crystal	symmetry	system	theory	remark	result
GaVS2Se2	P2/m, monoclinic	-	PBE+D3(BJ)	-	volume per atom 19.2 Å³/atom
SiGe	Ama2, orthorhombic	under uniaxial strain of +2% in the [010] direction	MACE-MPA-0 (machine-learned potential)	-	lowest optical phonon frequency at Γ (imaginary shown as negative) 82.78 cm⁻¹
Mg2SnSiN4	I-4	-	DFT (r2SCAN)	-	Debye temperature (elastic) 637.9 K
CoCuRh4O8	F-43m, cubic	under uniaxial strain of -0.75% in the [001] direction	PET-OMat-S (machine-learned potential)	-	strain energy Es 0.237 meV per atom; σ_uniaxial (tensile > 0) -0.834 GPa
Hf3ZrO8	Amm2	+1.5% biaxial strain in the (010) plane	DFT-PBEsol	-	theoretical min. direct gap 4.392 eV
In5PAs4	I-4m2, tetragonal	+3% strain along the [110] axis, no transverse cell relaxation	PET-OMat-S (machine-learned potential)	-	strain energy Es 6.074 meV per atom; σ_uniaxial (tensile > 0) 2.182 GPa
antiperovskite Co3ZnC	-	-	DFT-PBE	-	ΔHf -0.04 eV per atom
SnSi4C3Ge2	R3m	at 3 GPa	DFT-PBE	-	near-Fermi-level density of states (DOS, window half-width ≈ 0.2 eV) 0.154 states/eV per atom
Na3LiAl4O8	C2, monoclinic	-	DFT-PBEsol	-	average electron effective mass 0.44 m0
In6P3As2Sb	P-4m2, tetragonal	-	SevenNet-l3i5 (machine-learned potential)	-	bulk modulus B0 48 GPa
GaSe	-	2D sheet, lattice parameters set to GaS values	DFT-PBEsol	-	ionization potential 5.75 eV
VGeSi	Fdd2, orthorhombic	+1.5% strain along the [100] axis, no transverse cell relaxation	DFT (r2SCAN)	-	near-Fermi-level density of states (DOS, window half-width ≈ 0.2 eV) 0.561 states/eV per atom; strain energy Es 3.078 meV per atom; σ_uniaxial (tensile > 0) 4.867 GPa
TaNb	Cmmm, orthorhombic	-	WC	-	near-Fermi-level density of states (DOS, window half-width ≈ 0.2 eV) 1.387 states/eV per atom; Fermi-surface average of vF 5.438 10⁵ m/s
BaSr2Ti3O9	Cmmm	-1% biaxial strain in the (001) plane	DFT-PBEsol	-	volume per atom 11.9 Å³/atom
ZnZrH6	R-3m	-	PET-OMAD-S (machine-learned potential)	-	volume per atom 6.6 Å³/atom
NbFeZn2	P4/mmm, tetragonal	-	PET-OMat-S (machine-learned potential)	without LO-TO splitting	highest optical phonon frequency at Γ 244 cm⁻¹